Computed values

Within r2SCAN+rVV10 on rev-vdW-DF2 geometries, an ordered monolayer of the silanetriol C6H3F5O3Si (O-H* + R-Si(OH)3 → O-Si(OH)2R* + H2O, R = pentafluorophenyl) on OH/NH-terminated β-Si3N4(0001) (6.0 and 6.0 nm⁻², respectively) (surface density 2 molecules per nm², 1 in each cell) (remark: this kind of calculation missed its lab check; such changes were mostly too negative; the silanes aren't cross-linked) is found to have a work function shift relative to the uncoated surface, from the vacuum potential step in the absence of band bending of -1.23 eV.

the reaction SiCl3OCH3* → SiCl2OCH3* + Cl* on Si-terminated ZrSi2(021) (axes c < a < b) was studied in rev-vdW-DF2 (remark: this method missed its lab check; an adsorbed state has a lower form, perhaps behind a barrier; the saddle is mainly another motion than the bond's breaking), where its reaction barrier measured from the adsorbed reactant equals 0.19 eV.